At the G0W0@ωB97X-D3(BJ)//ωB97X-D3(BJ) level, gaseous SnF(OH)3 (name: fluorotrihydroxotin) shows an electron binding energy of occupied level 1, numbered downward from the highest with degenerate levels taken together of 12.5 eV.

According to G0W0@ωB97X-D3(BJ)//ωB97X-D3(BJ), gaseous Mo(CO)5(SMe2) (name: pentacarbonyl(dimethyl sulfide)molybdenum) (remark: not checked against measurements) has an electron binding energy of occupied level 1, numbered downward from the highest with degenerate levels taken together of 7.5 eV, an electron binding energy of occupied level 2, numbered downward from the highest with degenerate levels taken together of 7.9 eV, an electron binding energy of occupied level 3, numbered downward from the highest with degenerate levels taken together of 10.2 eV, an electron binding energy of occupied level 4, numbered downward from the highest with degenerate levels taken together of 12.4 eV, an electron binding energy of occupied level 5, numbered downward from the highest with degenerate levels taken together of 13.4 eV and an electron binding energy of occupied level 6, numbered downward from the highest with degenerate levels taken together of 13.6 eV.

At the G0W0@ωB97X-D3(BJ)//ωB97X-D3(BJ) level, gaseous MnH2 (name: manganese dihydride) (remark: not checked against measurements) shows an electron binding energy of occupied level 1, numbered downward from the highest with degenerate levels taken together of 9.8 eV, an electron binding energy of occupied level 2, numbered downward from the highest with degenerate levels taken together of 10.9 eV, an electron binding energy of occupied level 3, numbered downward from the highest with degenerate levels taken together of 11.7 eV, an electron binding energy of occupied level 4, numbered downward from the highest with degenerate levels taken together of 13.6 eV, an electron binding energy of occupied level 5, numbered downward from the highest with degenerate levels taken together of 14.0 eV and an electron binding energy of occupied level 6, numbered downward from the highest with degenerate levels taken together of 14.1 eV.

At the G0W0@ωB97X-D3(BJ)//ωB97X-D3(BJ) level, gaseous SeF3 (name: selenium trifluoride) (remark: not checked against measurements) shows an electron binding energy of occupied level 1, numbered downward from the highest with degenerate levels taken together of 11.3 eV, an electron binding energy of occupied level 2, numbered downward from the highest with degenerate levels taken together of 13.1 eV, an electron binding energy of occupied level 3, numbered downward from the highest with degenerate levels taken together of 13.6 eV, an electron binding energy of occupied level 4, numbered downward from the highest with degenerate levels taken together of 14.7 eV, an electron binding energy of occupied level 5, numbered downward from the highest with degenerate levels taken together of 15.0 eV and an electron binding energy of occupied level 6, numbered downward from the highest with degenerate levels taken together of 15.2 eV.

According to G0W0@ωB97X-D3(BJ)//ωB97X-D3(BJ), gaseous CH3C≡CH (name: propyne) has an electron binding energy of occupied level 1, numbered downward from the highest with degenerate levels taken together of 10.6 eV, an electron binding energy of occupied level 2, numbered downward from the highest with degenerate levels taken together of 15.3 eV, an electron binding energy of occupied level 3, numbered downward from the highest with degenerate levels taken together of 15.7 eV and an electron binding energy of occupied level 4, numbered downward from the highest with degenerate levels taken together of 18.0 eV.

According to G0W0@ωB97X-D3(BJ)//ωB97X-D3(BJ), gaseous SiH2F (name: fluorosilyl radical) (remark: not checked against measurements) has an electron binding energy of occupied level 1, numbered downward from the highest with degenerate levels taken together of 9.3 eV, an electron binding energy of occupied level 2, numbered downward from the highest with degenerate levels taken together of 12.8 eV, an electron binding energy of occupied level 3, numbered downward from the highest with degenerate levels taken together of 13.2 eV, an electron binding energy of occupied level 4, numbered downward from the highest with degenerate levels taken together of 15.5 eV, an electron binding energy of occupied level 5, numbered downward from the highest with degenerate levels taken together of 16.1 eV and an electron binding energy of occupied level 6, numbered downward from the highest with degenerate levels taken together of 16.4 eV.

At the G0W0@ωB97X-D3(BJ)//ωB97X-D3(BJ) level, gaseous GaCl2(OSiH3) (name: dichloro(siloxo)gallium) shows an electron binding energy of occupied level 1, numbered downward from the highest with degenerate levels taken together of 11.9 eV.

At the G0W0@ωB97X-D3(BJ)//ωB97X-D3(BJ) level, gaseous BH2(NHMe) (name: (methylamino)borane) shows an electron binding energy of occupied level 1, numbered downward from the highest with degenerate levels taken together of 10.5 eV, an electron binding energy of occupied level 2, numbered downward from the highest with degenerate levels taken together of 12.0 eV, an electron binding energy of occupied level 3, numbered downward from the highest with degenerate levels taken together of 13.6 eV, an electron binding energy of occupied level 4, numbered downward from the highest with degenerate levels taken together of 14.5 eV, an electron binding energy of occupied level 5, numbered downward from the highest with degenerate levels taken together of 15.4 eV and an electron binding energy of occupied level 6, numbered downward from the highest with degenerate levels taken together of 16.3 eV.

According to G0W0@ωB97X-D3(BJ)//ωB97X-D3(BJ), gaseous RuO2I (name: iododioxoruthenium) (remark: not checked against measurements) has an electron binding energy of occupied level 1, numbered downward from the highest with degenerate levels taken together of 9.9 eV, an electron binding energy of occupied level 2, numbered downward from the highest with degenerate levels taken together of 10.1 eV, an electron binding energy of occupied level 3, numbered downward from the highest with degenerate levels taken together of 10.6 eV, an electron binding energy of occupied level 4, numbered downward from the highest with degenerate levels taken together of 10.6 eV, an electron binding energy of occupied level 5, numbered downward from the highest with degenerate levels taken together of 11.8 eV and an electron binding energy of occupied level 6, numbered downward from the highest with degenerate levels taken together of 12.1 eV.

At the G0W0@ωB97X-D3(BJ)//ωB97X-D3(BJ) level, gaseous Pt(CO)2 (name: dicarbonylplatinum) (remark: not checked against measurements) shows an electron binding energy of occupied level 1, numbered downward from the highest with degenerate levels taken together of 8.8 eV, an electron binding energy of occupied level 2, numbered downward from the highest with degenerate levels taken together of 8.9 eV, an electron binding energy of occupied level 3, numbered downward from the highest with degenerate levels taken together of 10.2 eV, an electron binding energy of occupied level 4, numbered downward from the highest with degenerate levels taken together of 15.1 eV, an electron binding energy of occupied level 5, numbered downward from the highest with degenerate levels taken together of 16.7 eV and an electron binding energy of occupied level 6, numbered downward from the highest with degenerate levels taken together of 17.8 eV.

At the G0W0@ωB97X-D3(BJ)//ωB97X-D3(BJ) level, gaseous WCl5 (name: tungsten pentachloride) (remark: not checked against measurements) shows an electron binding energy of occupied level 1, numbered downward from the highest with degenerate levels taken together of 8.8 eV, an electron binding energy of occupied level 2, numbered downward from the highest with degenerate levels taken together of 11.2 eV, an electron binding energy of occupied level 3, numbered downward from the highest with degenerate levels taken together of 11.4 eV, an electron binding energy of occupied level 4, numbered downward from the highest with degenerate levels taken together of 11.6 eV, an electron binding energy of occupied level 5, numbered downward from the highest with degenerate levels taken together of 11.8 eV and an electron binding energy of occupied level 6, numbered downward from the highest with degenerate levels taken together of 12.5 eV.

At the G0W0@ωB97X-D3(BJ)//ωB97X-D3(BJ) level, gaseous GaCl2(OSiMe3) (name: dichloro(trimethylsiloxo)gallium) shows an electron binding energy of occupied level 1, numbered downward from the highest with degenerate levels taken together of 10.8 eV.

At the G0W0@ωB97X-D3(BJ)//ωB97X-D3(BJ) level, gaseous Ir(NMe2)3 (name: tris(dimethylamido)iridium) (remark: not checked against measurements) shows an electron binding energy of occupied level 1, numbered downward from the highest with degenerate levels taken together of 6.7 eV, an electron binding energy of occupied level 2, numbered downward from the highest with degenerate levels taken together of 7.4 eV, an electron binding energy of occupied level 3, numbered downward from the highest with degenerate levels taken together of 7.6 eV, an electron binding energy of occupied level 4, numbered downward from the highest with degenerate levels taken together of 9.0 eV, an electron binding energy of occupied level 5, numbered downward from the highest with degenerate levels taken together of 12.5 eV and an electron binding energy of occupied level 6, numbered downward from the highest with degenerate levels taken together of 12.9 eV.

At the G0W0@ωB97X-D3(BJ)//ωB97X-D3(BJ) level, gaseous InH2(NH3) (name: amminedihydridoindium) (remark: not checked against measurements) shows an electron binding energy of occupied level 1, numbered downward from the highest with degenerate levels taken together of 6.6 eV, an electron binding energy of occupied level 2, numbered downward from the highest with degenerate levels taken together of 9.4 eV, an electron binding energy of occupied level 3, numbered downward from the highest with degenerate levels taken together of 10.0 eV, an electron binding energy of occupied level 4, numbered downward from the highest with degenerate levels taken together of 11.3 eV, an electron binding energy of occupied level 5, numbered downward from the highest with degenerate levels taken together of 11.7 eV and an electron binding energy of occupied level 6, numbered downward from the highest with degenerate levels taken together of 14.0 eV.

At the G0W0@ωB97X-D3(BJ)//ωB97X-D3(BJ) level, gaseous InMe(OH) (name: hydroxo(methyl)indium) (remark: not checked against measurements) shows an electron binding energy of occupied level 1, numbered downward from the highest with degenerate levels taken together of 7.7 eV, an electron binding energy of occupied level 2, numbered downward from the highest with degenerate levels taken together of 10.0 eV, an electron binding energy of occupied level 3, numbered downward from the highest with degenerate levels taken together of 10.6 eV, an electron binding energy of occupied level 4, numbered downward from the highest with degenerate levels taken together of 10.8 eV, an electron binding energy of occupied level 5, numbered downward from the highest with degenerate levels taken together of 11.8 eV and an electron binding energy of occupied level 6, numbered downward from the highest with degenerate levels taken together of 12.6 eV.

According to G0W0@ωB97X-D3(BJ)//ωB97X-D3(BJ), gaseous SbH(NEtMe)2 (name: bis(ethylmethylamido)hydridoantimony) has an electron binding energy of occupied level 1, numbered downward from the highest with degenerate levels taken together of 7.8 eV.

At the G0W0@ωB97X-D3(BJ)//ωB97X-D3(BJ) level, gaseous MoI4 (name: molybdenum tetraiodide) (remark: not checked against measurements) shows an electron binding energy of occupied level 1, numbered downward from the highest with degenerate levels taken together of 8.2 eV, an electron binding energy of occupied level 2, numbered downward from the highest with degenerate levels taken together of 9.5 eV, an electron binding energy of occupied level 3, numbered downward from the highest with degenerate levels taken together of 9.7 eV, an electron binding energy of occupied level 4, numbered downward from the highest with degenerate levels taken together of 10.7 eV, an electron binding energy of occupied level 5, numbered downward from the highest with degenerate levels taken together of 11.0 eV and an electron binding energy of occupied level 6, numbered downward from the highest with degenerate levels taken together of 11.4 eV.

According to G0W0@ωB97X-D3(BJ)//ωB97X-D3(BJ), gaseous RhCp(C2Me2) (name: (2-butyne)(cyclopentadienyl)rhodium) (remark: not checked against measurements) has an electron binding energy of occupied level 1, numbered downward from the highest with degenerate levels taken together of 7.8 eV, an electron binding energy of occupied level 2, numbered downward from the highest with degenerate levels taken together of 7.9 eV, an electron binding energy of occupied level 3, numbered downward from the highest with degenerate levels taken together of 8.1 eV, an electron binding energy of occupied level 4, numbered downward from the highest with degenerate levels taken together of 8.3 eV, an electron binding energy of occupied level 5, numbered downward from the highest with degenerate levels taken together of 8.7 eV and an electron binding energy of occupied level 6, numbered downward from the highest with degenerate levels taken together of 9.9 eV.

According to G0W0@ωB97X-D3(BJ)//ωB97X-D3(BJ), gaseous AlMe(iBu) (name: isobutyl(methyl)aluminium) (remark: not checked against measurements) has an electron binding energy of occupied level 1, numbered downward from the highest with degenerate levels taken together of 7.1 eV, an electron binding energy of occupied level 2, numbered downward from the highest with degenerate levels taken together of 9.4 eV, an electron binding energy of occupied level 3, numbered downward from the highest with degenerate levels taken together of 9.9 eV, an electron binding energy of occupied level 4, numbered downward from the highest with degenerate levels taken together of 11.6 eV, an electron binding energy of occupied level 5, numbered downward from the highest with degenerate levels taken together of 11.8 eV and an electron binding energy of occupied level 6, numbered downward from the highest with degenerate levels taken together of 12.0 eV.

At the G0W0@ωB97X-D3(BJ)//ωB97X-D3(BJ) level, gaseous Ir(EtCp)(cod) (name: (1,5-cyclooctadiene)(ethylcyclopentadienyl)iridium) (remark: not checked against measurements) shows an electron binding energy of occupied level 1, numbered downward from the highest with degenerate levels taken together of 7.1 eV, an electron binding energy of occupied level 2, numbered downward from the highest with degenerate levels taken together of 7.5 eV, an electron binding energy of occupied level 3, numbered downward from the highest with degenerate levels taken together of 7.8 eV, an electron binding energy of occupied level 4, numbered downward from the highest with degenerate levels taken together of 8.6 eV, an electron binding energy of occupied level 5, numbered downward from the highest with degenerate levels taken together of 8.6 eV and an electron binding energy of occupied level 6, numbered downward from the highest with degenerate levels taken together of 9.5 eV.

At the G0W0@ωB97X-D3(BJ)//ωB97X-D3(BJ) level, gaseous Ni(OMe)2 (name: dimethoxonickel) (remark: not checked against measurements) shows an electron binding energy of occupied level 1, numbered downward from the highest with degenerate levels taken together of 9.7 eV, an electron binding energy of occupied level 2, numbered downward from the highest with degenerate levels taken together of 9.9 eV, an electron binding energy of occupied level 3, numbered downward from the highest with degenerate levels taken together of 10.1 eV, an electron binding energy of occupied level 4, numbered downward from the highest with degenerate levels taken together of 10.5 eV, an electron binding energy of occupied level 5, numbered downward from the highest with degenerate levels taken together of 10.6 eV and an electron binding energy of occupied level 6, numbered downward from the highest with degenerate levels taken together of 10.6 eV.

At the G0W0@ωB97X-D3(BJ)//ωB97X-D3(BJ) level, gaseous GaEt (name: ethylgallium) shows an electron binding energy of occupied level 1, numbered downward from the highest with degenerate levels taken together of 7.6 eV.

According to G0W0@ωB97X-D3(BJ)//ωB97X-D3(BJ), gaseous SnMeF3 (name: trifluoro(methyl)tin) has an electron binding energy of occupied level 1, numbered downward from the highest with degenerate levels taken together of 13.0 eV.

According to G0W0@ωB97X-D3(BJ)//ωB97X-D3(BJ), gaseous AlEt2 (name: diethylaluminium) (remark: not checked against measurements) has an electron binding energy of occupied level 1, numbered downward from the highest with degenerate levels taken together of 7.2 eV, an electron binding energy of occupied level 2, numbered downward from the highest with degenerate levels taken together of 9.2 eV, an electron binding energy of occupied level 3, numbered downward from the highest with degenerate levels taken together of 9.6 eV, an electron binding energy of occupied level 4, numbered downward from the highest with degenerate levels taken together of 11.4 eV, an electron binding energy of occupied level 5, numbered downward from the highest with degenerate levels taken together of 11.9 eV and an electron binding energy of occupied level 6, numbered downward from the highest with degenerate levels taken together of 12.4 eV.

According to G0W0@ωB97X-D3(BJ)//ωB97X-D3(BJ), gaseous InMe2(NEt2) (name: (diethylamido)dimethylindium) has an electron binding energy of occupied level 1, numbered downward from the highest with degenerate levels taken together of 7.6 eV.

According to G0W0@ωB97X-D3(BJ)//ωB97X-D3(BJ), gaseous Si(nBu)F3 (name: butyltrifluorosilane) has an electron binding energy of occupied level 1, numbered downward from the highest with degenerate levels taken together of 11.7 eV, an electron binding energy of occupied level 2, numbered downward from the highest with degenerate levels taken together of 12.4 eV, an electron binding energy of occupied level 3, numbered downward from the highest with degenerate levels taken together of 12.6 eV, an electron binding energy of occupied level 4, numbered downward from the highest with degenerate levels taken together of 13.3 eV, an electron binding energy of occupied level 5, numbered downward from the highest with degenerate levels taken together of 13.5 eV and an electron binding energy of occupied level 6, numbered downward from the highest with degenerate levels taken together of 14.5 eV.

According to G0W0@ωB97X-D3(BJ)//ωB97X-D3(BJ), gaseous SO2Cl (name: chlorodioxosulfur) (remark: not checked against measurements) has an electron binding energy of occupied level 1, numbered downward from the highest with degenerate levels taken together of 11.2 eV, an electron binding energy of occupied level 2, numbered downward from the highest with degenerate levels taken together of 12.6 eV, an electron binding energy of occupied level 3, numbered downward from the highest with degenerate levels taken together of 13.1 eV, an electron binding energy of occupied level 4, numbered downward from the highest with degenerate levels taken together of 13.1 eV, an electron binding energy of occupied level 5, numbered downward from the highest with degenerate levels taken together of 13.7 eV and an electron binding energy of occupied level 6, numbered downward from the highest with degenerate levels taken together of 13.8 eV.

At the G0W0@ωB97X-D3(BJ)//ωB97X-D3(BJ) level, gaseous Si(GeH3)(OMe)3 (name: (germyl)trimethoxysilane) shows an electron binding energy of occupied level 1, numbered downward from the highest with degenerate levels taken together of 10.0 eV, an electron binding energy of occupied level 2, numbered downward from the highest with degenerate levels taken together of 11.1 eV, an electron binding energy of occupied level 3, numbered downward from the highest with degenerate levels taken together of 11.6 eV, an electron binding energy of occupied level 4, numbered downward from the highest with degenerate levels taken together of 11.9 eV, an electron binding energy of occupied level 5, numbered downward from the highest with degenerate levels taken together of 12.1 eV and an electron binding energy of occupied level 6, numbered downward from the highest with degenerate levels taken together of 12.4 eV.

At the G0W0@ωB97X-D3(BJ)//ωB97X-D3(BJ) level, gaseous SiF3(NiPr2) (name: (diisopropylamino)trifluorosilane) shows an electron binding energy of occupied level 1, numbered downward from the highest with degenerate levels taken together of 9.3 eV, an electron binding energy of occupied level 2, numbered downward from the highest with degenerate levels taken together of 12.0 eV, an electron binding energy of occupied level 3, numbered downward from the highest with degenerate levels taken together of 12.4 eV, an electron binding energy of occupied level 4, numbered downward from the highest with degenerate levels taken together of 13.2 eV, an electron binding energy of occupied level 5, numbered downward from the highest with degenerate levels taken together of 13.8 eV and an electron binding energy of occupied level 6, numbered downward from the highest with degenerate levels taken together of 14.0 eV.

According to G0W0@ωB97X-D3(BJ)//ωB97X-D3(BJ), gaseous GaH3 (name: gallium trihydride) has an electron binding energy of occupied level 1, numbered downward from the highest with degenerate levels taken together of 11.4 eV.

At the G0W0@ωB97X-D3(BJ)//ωB97X-D3(BJ) level, gaseous Ni(MeCp) (name: (methylcyclopentadienyl)nickel) (remark: not checked against measurements) shows an electron binding energy of occupied level 1, numbered downward from the highest with degenerate levels taken together of 6.6 eV, an electron binding energy of occupied level 2, numbered downward from the highest with degenerate levels taken together of 7.0 eV, an electron binding energy of occupied level 3, numbered downward from the highest with degenerate levels taken together of 7.3 eV, an electron binding energy of occupied level 4, numbered downward from the highest with degenerate levels taken together of 7.5 eV, an electron binding energy of occupied level 5, numbered downward from the highest with degenerate levels taken together of 7.8 eV and an electron binding energy of occupied level 6, numbered downward from the highest with degenerate levels taken together of 8.3 eV.

According to G0W0@ωB97X-D3(BJ)//ωB97X-D3(BJ), gaseous AlHEt (name: ethylhydridoaluminium) (remark: not checked against measurements) has an electron binding energy of occupied level 1, numbered downward from the highest with degenerate levels taken together of 7.6 eV, an electron binding energy of occupied level 2, numbered downward from the highest with degenerate levels taken together of 9.9 eV, an electron binding energy of occupied level 3, numbered downward from the highest with degenerate levels taken together of 10.4 eV, an electron binding energy of occupied level 4, numbered downward from the highest with degenerate levels taken together of 12.5 eV, an electron binding energy of occupied level 5, numbered downward from the highest with degenerate levels taken together of 12.7 eV and an electron binding energy of occupied level 6, numbered downward from the highest with degenerate levels taken together of 13.3 eV.